Computed values

Q: What does DFT (r2SCAN) give for Cu2ZnO2 (I4/mmm, tetragonal)?
A: The calculated minimum direct band gap is 1.16 eV.

Task: estimate the hybrid DFT (HSE06) result for ordered Cd0.5Zn0.5Sb2 (F222, orthorhombic).
Answer: calculated minimum direct band gap 0.57 eV

Task: estimate the r2SCAN+U result for NaCuMgTiO4 (P21/m, monoclinic).
Answer: calculated minimum direct band gap 1.83 eV

Task: estimate the hybrid DFT (HSE06) result for La4O4Se2S (Amm2, orthorhombic).
Answer: calculated minimum direct band gap 2.53 eV